Simulation summary

Ta2NbC3 (C2/m), C2/m order by GGA-PBEsol (remark: doubtful: it includes the strain energy of another functional's geometry) => energy relative to the Immm ordering -0.073 meV atom⁻¹
SnGeSi2O8 (Pmmm) by rigid-ion Morse (force field) => energy relative to the Immm ordering 4.137 meV atom⁻¹
TiV3O8 (Cmmm) by r²SCAN (remark: doubtful: it includes the strain energy of another functional's geometry) => energy relative to the Immm ordering -0.898 meV atom⁻¹
Sn3GeO8 (Pmmm) by MACE-MPA-0 (machine-learned potential) => energy relative to the Immm ordering 17.04 meV atom⁻¹
ordered Ge0.25Si0.75O2 (Pmmm) by GGA-PBE (remark: doubtful: it includes the strain energy of another functional's geometry) => energy relative to the Immm ordering 10.31 meV atom⁻¹
Sn3SiO8 (Pmm2) by optB86b-vdW (remark: doubtful: it includes the strain energy of another functional's geometry) => energy relative to the Immm ordering 22.09 meV atom⁻¹
lithium cuprate (Li2CuO2) (C2/m) by PBE+D3(BJ) (remark: doubtful: it includes the strain energy of another functional's geometry) => energy relative to the Immm ordering 195.9 meV atom⁻¹
Hf2TiN3 (C2/m), C2/m order by rVV10 (remark: doubtful: it includes the strain energy of another functional's geometry) => energy relative to the Immm ordering 2.531 meV atom⁻¹
Mg2ZnO3 (C2/m) by r²SCAN (remark: doubtful: it includes the strain energy of another functional's geometry) => energy relative to the Immm ordering 0.906 meV atom⁻¹
ZrTa2C3 (C2/c) by r²SCAN (remark: doubtful: it includes the strain energy of another functional's geometry) => energy relative to the Immm ordering -0.404 meV atom⁻¹
Y2InN3 (C2/c) by MACE-MPA-0+D3(BJ) (machine-learned potential) => energy relative to the Immm ordering -5.107 meV atom⁻¹
TiSnSi2O8 (Pmmm) by LDA+U (remark: doubtful: it includes the strain energy of another functional's geometry) => energy relative to the Immm ordering 9.809 meV atom⁻¹
Bi2TaSbO8 (Cmmm) by GGA-PBEsol (remark: doubtful: it includes the strain energy of another functional's geometry) => energy relative to the Immm ordering 0.511 meV atom⁻¹
ordered Hf0.25Zr0.75O2 (Pmmm) by GGA-PBE => energy relative to the Immm ordering 0.111 meV atom⁻¹
ordered Ge0.75Si0.25O2 (Cmmm) by PW91 (remark: doubtful: it includes the strain energy of another functional's geometry) => energy relative to the Immm ordering -2.900 meV atom⁻¹